Calculations on monoclinic β-Ga2O3 (C2/m) with 2.5% of the Ga atoms replaced by Ta (9.5×10²⁰ cm⁻³) (charge-neutral periodic doping, site bonded to 6 oxygen atoms, cell fixed to the undoped r2SCAN lattice, dopant site symmetry m, no spin-orbit interaction) with r²SCAN (remark: not checked against measurements) yield a share of the conduction band edge on Ta of 3.4 % and a spin splitting of the conduction band edge (minority minus majority) of 0.036 eV.